Simulation summary

crystal & functional & birefringence & refractive index \\
\hline
tetradymite Bi$_2$Te$_2$S & r2SCAN, of the electrons alone, at long wavelengths & 0.950 & 4.211 \\